Computed values

Mg2MnCo [P63cm]; GGA-PBE; total magnetic moment per atom: 1.04 μB per atom
MoV3O8 [C2/m], biaxial ε_∥ = +0.75%, (001) plane; HSE; total magnetic moment per atom: 0.42 μB per atom
MgVO3 [Cmcm]; GGA-PBEsol; total magnetic moment per atom: 0.20 μB per atom
LiCrS2 [C2/m], +1% [001] uniaxial strain; GGA-PBEsol; total magnetic moment per atom: 0.00 μB per atom
Hf9Mo3CrCo [P63/mmc]; GGA-PBE; total magnetic moment per atom: 0.00 μB per atom
FeAs [Pnma], in the FeP lattice; r²SCAN; total magnetic moment per atom: 0.00 μB per atom
MnFe2CoB2 [Cm]; GGA-PBEsol; total magnetic moment per atom: 0.83 μB per atom
Mn2CO [R-3m]; GGA-PBE; total magnetic moment per atom: 1.40 μB per atom
CrNiSe2 [P-3m1]; r²SCAN; total magnetic moment per atom: 0.50 μB per atom
SmB5P [P4mm], +2.4% [001] uniaxial strain; GGA-PBE; total magnetic moment per atom: 0.83 μB per atom
Cs2AgCrCl6 [P-3m1], -1% [11-20] uniaxial strain; GGA-PBE; total magnetic moment per atom: 0.30 μB per atom
MnGeS2 [C2/m], biaxial ε_∥ = -1.5%, (001) plane; WC; total magnetic moment per atom: 0.00 μB per atom
CoZn5O6 [Cm]; PBEsol+U (remark: not the ground state); total magnetic moment per atom: 0.25 μB per atom
cubic double perovskite Ba2NaOsO6; GGA-PBE; total magnetic moment per atom: 0.06 μB per atom; vs observed: saturation moment per atom 0.02 μB (double perovskite)
Mg2Co3Pt3C2 [P-4m2]; GGA-PBEsol; total magnetic moment per atom: 0.30 μB per atom
Sr2RuTiO6 [P4/mmm]; DFT-LDA (remark: doubtful); total magnetic moment per atom: 0.02 μB per atom
CePd2Ga2 [P4/nmm], biaxial ε_∥ = -0.75%, (110) plane; GGA-PBEsol; total magnetic moment per atom: 0.14 μB per atom
Ti3Fe5 [Im-3m], biaxial ε_∥ = -3%, (001) plane; r²SCAN (remark: doubtful); total magnetic moment per atom: 0.72 μB per atom
AgCrZrS4 [P2/m]; GGA-PBE; total magnetic moment per atom: 0.43 μB per atom
CrFeAs2 [P-3m1], biaxial ε_∥ = +1.5%, (0001) plane; GGA-PBE; total magnetic moment per atom: 0.62 μB per atom
Co2CuAl2 [R-3m], -2.4% biaxial strain in the (0001) plane; GGA-PBEsol; total magnetic moment per atom: 0.40 μB per atom
Co2Cu3Al3 [P-6m2], in the Ir2Cu3Al3 lattice; GGA-PBEsol; total magnetic moment per atom: 0.00 μB per atom
La2RuVO6 [P4/mmm]; WC (remark: doubtful); total magnetic moment per atom: 0.11 μB per atom
CoFe [Cmmm], +2.25% [001] uniaxial strain; GGA-PBEsol; total magnetic moment per atom: 2.17 μB per atom; vs observed: unstrained CoFe (Pm-3m): saturation moment per atom 2.42 μB (ordered alloy)
Mn2HgCd [Fm-3m], -2.4% [111] uniaxial strain; DFT-LDA; total magnetic moment per atom: 0.00 μB per atom
MnFeCo6 [P4/mmm], at 6 GPa; GGA-PBE; total magnetic moment per atom: 0.70 μB per atom
Fe2AsI, nanosheet, ΔL/L_0 = +1% along the in-plane direction orthogonal to a shortest lattice vector, other dimensions clamped; GGA-PBE; total magnetic moment per atom: 1.34 μB per atom
NiAs-type CrTe; r²SCAN; total magnetic moment per atom: 2.00 μB per atom; vs observed: saturation moment per atom 1.2 μB
Fe2AsBr [P-6m2], ferromagnetic (10-10) sheets with alternating magnetization; optB88-vdW; total magnetic moment per atom: 0.00 μB per atom
Cs5KFe2O5 [Cm]; r²SCAN; total magnetic moment per atom: 0.00 μB per atom
TiVO4 [I-4m2], at 12 GPa; LAK; total magnetic moment per atom: 0.17 μB per atom
ThCo3 [R-3m]; optB88-vdW; total magnetic moment per atom: 0.10 μB per atom